Computed values

crystal; case; method; remark; bare-substrate work function [eV]
bare Cu(111) surface; ordered monolayer of the thiol C2H6S (R-SH → RS* + ½ H2, R = ethyl), 3.64 molecules per square nanometre, with 1 in the computational cell; BEEF-vdW on rev-vdW-DF2 geometries; not checked against measurements; 4.98